Simulation summary

Within GGA-PBE, Mn2ZnAl in P4/mmm is found to have a net spin moment of 1.26 μB/atom.